- HfO2 [Pca21], La on Hf's site next to interstitial H, charge -1, spin 1/2, about C1 symmetry, nucleus: La with 8 O at 2.26 to 3.02 Å and 1 H at 2.34 Å, part of the defect, 2.34 Å from the atom with the most spin: HSE06 hybrid DFT (remark: this charge is never the stable one; the electron may be partly the host's own; the isotropic part lacks core polarization) principal ¹³⁹La hyperfine value (smallest in size) -0.45 MHz, principal ¹³⁹La hyperfine value (middle in size) -12.5 MHz, principal ¹³⁹La hyperfine value (largest in size) -13.1 MHz
- H atom in an interstitial position near the boundary between orthorhombic HfO2(100) and amorphous SiO2, 0.9 Å into the amorphous SiO2 from interface 1, bonded to 1 O at charge +1, bonded to 1 Si at charge -1: HSE06 hybrid DFT (remark: one site in one model; a metastable level; the H stays a proton, with its electrons on the stack's own atoms; this method missed its lab check; includes rebonding) mass-weighted displacement ΔQ between the charge states (0/-1) 10.1 amu^½ Å
- zinc-blende AlAs [F-43m, cubic], Al on the As site, net spin 2 μB at charge 0 and 1 μB at charge -1: HISS (remark: from an extrapolated curve; such barriers missed their lab check, and real ones can be far lower) classical capture barrier from the configuration-coordinate curves (electron capture at charge 0) 0.37 eV, classical capture barrier from the configuration-coordinate curves (hole capture at charge -1) 1.16 eV
- alpha-quartz SiO2 [P3_221, trigonal], H at an interstitial site neighboring the Si vacancy, net spin 1 μB at charge 0 and 0 μB at charge -1, in a metastable form at charge -1: DD-r2SCAN (remark: such values missed their lab check) vertical emission energy if radiative (electron capture at charge 0) 2.43 eV, vertical photoionization energy (electron release from charge -1) 7.12 eV, vertical emission energy if radiative (hole capture at charge -1) 3.46 eV, vertical photoionization energy (hole release from charge 0) 8.15 eV